PBEsol run on Ba3 Fe1 Mn2 O9 (P3m1, trigonal) finished: atomic volume = 12 Å³/atom
PBEsol run on Cu1 Pd2 Sn1 (Fm-3m, cubic) finished: atomic volume = 15 Å³/atom
PET-MAD-S 1.6 (machine-learned potential) run on Ag1 Cl6 La1 Rb2 (Fm-3m, cubic), (110)-plane biaxial strain: +1.5% finished: atomic volume = 33 Å³/atom
MACE-MPA-0 (machine-learned potential) run on Ag1 Ga1 Se3 Zn1 (Cm, monoclinic), +1.5% [010] uniaxial strain finished: atomic volume = 25 Å³/atom